Computed values

DFT (r2SCAN) run on tetragonal ordered TiGa₀.₂Al₀.₈ [P4/mmm] finished: volume = 16 Å³/atom
DFT (r2SCAN) run on tetragonal GaFe₂MoN [P4/mmm] finished: average Bader volume of Mo = 14.3 Å3, average Bader volume of Fe = 11.0 Å3, average Bader volume of Ga = 14.8 Å3, average Bader volume of N = 8.2 Å3